Computed values

TaNb2C3 in Immm, (010) surface, 8.9 Å film | DFT (PBEsol) | DOS within ~0.2 eV of E_F: 0.383 states/eV per atom
wurtzite ZnO in P63mc, (10-10) surface, 5.7 Å film | PBE+D3 | EA: 4.5 eV [measured: electron affinity 4.6 eV (single crystal, (10-10) face, sputtered and annealed, extrapolated to time zero after annealing, ARUPS)]
TiPBr in P3m1, sheet, 3L | HSE06 hybrid DFT (remark: doubtful) | ionization energy: 4.5 eV
(010) AuCuSn2 surface in Imm2, 16.0 Å thick | r2SCAN meta-GGA (remark: doubtful: it includes the strain energy of another functional's geometry) | surface formation energy: 1.1 J/m^2
Al2NP in R3m, neutral P vacancy, 28-atom cell | DFT (PBEsol) | net spin magnetisation per cell: 0.926 Bohr magnetons | maximum site-projected spin moment: 0.111 Bohr magnetons
Ni2SbTe2 in P6_3/mmc, Mn at the Ni position, 25% Mn doping | DFT-LDA | DOS within ~0.4 eV of E_F: 0.585 states/eV per atom | spin polarisation near the Fermi level: -4.60 % | net spin magnetisation per cell: 3.442 Bohr magnetons | maximum site-projected spin moment: 3.605 Bohr magnetons
SnGe5 in C2/m | DFT-LDA | DOS within ~0.4 eV of E_F: 0.070 states/eV per atom
ZrWN2O2 in Pc | DFT (PBE) (remark: without LO-TO splitting) | highest-frequency Γ mode without LO–TO splitting: 820 cm^-1